Calculated properties

We ran harmonic transition-state theory on RPBE//rev-vdW-DF2 on the reaction Ru(hfac)* → Ru* + hfac* on Ru(0001) (hfac: hexafluoroacetylacetonate) (remark: an earlier saddle may be higher) and found that its log10 k_fwd (s⁻¹) at 200 °C is 10.8, its log10 k_fwd (s⁻¹) at 300 °C is 11.2, its log10 k_fwd (s⁻¹) at 400 °C is 11.4 and its log10 of the reverse rate constant in s⁻¹ at 300 °C, per site at unit coverages is 9.3.

When the reaction Mo(CH2CHCCH2)* → Mo* + CH2CHCCH2* on Mo(110) is calculated with harmonic transition-state theory on RPBE//rev-vdW-DF2 (remark: a bond is so stretched that an adsorbate may be little more than its pieces), the log10 k_fwd (s⁻¹) at 200 °C is 10.3, the log10 k_fwd (s⁻¹) at 300 °C is 10.6 and the log10 k_fwd (s⁻¹) at 400 °C is 10.9.